Computed values

According to HSE06, RhCoCu2Al6(11-20) (space group P3m1, No. 156) (6.1 Å slab) has a calculated bandgap of 0.0 eV.

According to HSE06, the (010) surface of InGaPAs (space group Pmm2) (10.2 Å film) has an avg. NN distance r_NN of 2.469 Å, a vertical distance between the film's topmost and bottommost nuclei of 8.998 Å and a shortest interatomic distance of 2.375 Å.

At the r²SCAN level, a neutral N vacancy (next to 4 In) in In4GaN5 (space group Imm2) (30-atom cell) shows an average outward displacement of the defect's nearest neighbors of -0.071 Å and a max. displacement of host atoms of 0.099 Å.

At the LDA level, Ta2VO6 (space group P42/mnm) (remark: not the ground state) shows a max. atomic spin moment m_s of 2.316 μB.